[HSE06+D3] Hg₂Te₂SeS₃ (Cm): volume per atom = 26.0 Å^3/atom
[r²SCAN] Ga3AlP4 (R3m): lowest ω_opt(Γ) (< 0 if imaginary) = 68.72 1/cm, lattice thermal conductivity at 300 K, averaged over x, y and z = 54.87 W/(m K), basal-plane (⊥ c) lattice thermal conductivity at T = 300 K = 61.40 W/(m K), lattice thermal conductivity (κxx + κyy + κzz)/3 at 300 K with one isotope per element = 57.10 W/(m K)
[PBEsol] ordered Mg₀.₆Zn₀.₄O (I4/mmm), [001]–[100] shear strain: +5.4%: lowest ω_opt(Γ) (< 0 if imaginary) = 116.0 1/cm, lattice thermal conductivity at 300 K, averaged over x, y and z = 11.39 W/(m K), basal-plane (⊥ c) lattice thermal conductivity at T = 300 K = 12.49 W/(m K), lattice thermal conductivity (κxx + κyy + κzz)/3 at 300 K with one isotope per element = 11.61 W/(m K)
[r2SCAN-L] ScPtPdZn (I4̄m2): average DOS within approximately ±0.2 eV of the Fermi level = 0.377 states/eV per atom, avg. Fermi velocity vF = 5.734 10⁵ m/s
[r²SCAN] monoclinic nickel diphosphide (C2/c), (010) plane strained biaxially by +3% (remark: without LO-TO splitting): highest optical phonon frequency at Γ = 445 1/cm
[PET-OMat-S (machine-learned potential)] TaWMo₂C₄ (P2/m): GH = 156.7 GPa, VRH Young's modulus = 404.9 GPa, Voigt-Reuss-Hill Poisson ratio ν_VRH = 0.292, longitudinal wave speed cL in a polycrystal = 6.724 km/s, transverse sound velocity vt of the polycrystalline aggregate = 3.646 km/s, ΘD (elastic) = 550.6 K
[PET-MAD-S 1.6 (machine-learned potential)] PtZn₃ (P6₃/mmc): compression modulus = 121 GPa
[PBEsol] ordered Nb₀.₅Ta₀.₅Al₃ (P4/mmm) (remark: doubtful): ab-plane electron-phonon resistivity at 300 K = 27.39 μΩ cm, c-axis electron-phonon resistivity at 300 K = 22.64 μΩ cm, e-ph coupling constant = 0.099, conduction-electron mean free path at 300 K = 32.42 nm